Calculations on a neutral vacancy on the selenium sublattice (VSe) in stannite CdAg<sub>2</sub>GeSe<sub>4</sub> (selenium chemical potential at its upper limit) with r²SCAN+rVV10 yield a formation energy of 1.75 eV.
Calculations on a neutral vacancy on the zinc sublattice (VZn) in SnZn<sub>2</sub>O<sub>4</sub> (P4<sub>1</sub>22) (zinc chemical potential at its upper limit) with r²SCAN yield a formation energy of 6.12 eV.
Calculations on a neutral Al vacancy in Ga2AlTe3 (C2/m) (Al-rich) with r²SCAN+rVV10 yield a formation energy of 2.13 eV.
With r²SCAN, we obtain for a neutral vacancy on the iron sublattice (VFe) in Pd<sub>13</sub>Fe (C2/m) (iron chemical potential at its upper limit) a formation energy of 1.92 eV.